Computed values

amorphous SiO2 with 4.1 OH per nm², band of the O-H stretch of hydrogen-bonded OH bonded to Si (mixed with the O-H stretch of weakly hydrogen-bonded OH bonded to Si; the higher in wavenumber of 2 such; one mode per cell) at the reacting site before the step O-H* + O-Si(nPr)Cl2* → (O)2Si(nPr)Cl* + HCl (earlier: Si(nPr)Cl3 binds at O-H and loses Cl as HCl), 1.5 nm² cell; r2SCAN+rVV10 (remark: not checked against measurements; one small patch, and a learned potential made the glass); infrared band strength per cell for out-of-plane polarisation 96 km/mol
SiHI adsorbed on Ru/Si-terminated CsCl-type RuSi(110) precovered with 14.4 Si per nm², A = 0.97 nm²; rev-vdW-DF2 (remark: the surface itself rearranges); sum of net atomic Bader charges over the adsorbate -0.09 e; adsorbate-induced work function change 0.18 eV; highest adsorbate normal-mode frequency (harmonic approximation) 2124 cm^-1